Simulation summary

| compound | system | method | remark | result |
|---|---|---|---|---|
| Si dangling bond (backed by two Si and one O) with added O near the interface of HfO2/SiO2 on Si(001) | in the silicon layer, 0.5 Å away from interface 4 with SiO2, bottom (001) face | HSE06 | one site in one model; the site was built around H, so may be tight; a lower structure may be missing; the passivant also bonds to other atoms; includes a wider rearrangement of the stack; not checked against measurements | passivation reaction energy (negative if exothermic) exchanging atoms with O2 molecules (Fermi level at mid-gap of Si) -3.53 eV; passivation reaction energy (negative if exothermic) from H2O, releasing H2 (Fermi level at mid-gap of Si) -0.92 eV |
| Si3H8 adsorbed on the Br-precovered (6.4 nm⁻²), Si-terminated (112) surface of tetragonal WSi2 | periodic surface cell of 1.24 square nanometres | optB88-vdW//rev-vdW-DF2 | the same calculation in rev-vdW-DF2 missed its lab check on clean surfaces; the surface itself rearranges; the layer has a lower arrangement that the search missed | adsorption energy (negative if bound) -0.61 eV; change in adsorption energy from the clean surface (positive if weaker) 0.03 eV |